r2SCAN+rVV10//rev-vdW-DF2 run on WO2F adsorbate on W(110) (remark: the same calculation in rev-vdW-DF2 missed its lab check) finished: adsorption energy (negative values indicate binding) = -5.67 eV, E_f (vs. W(s), HF(g), H2O(g), H2(g)) = -3.65 eV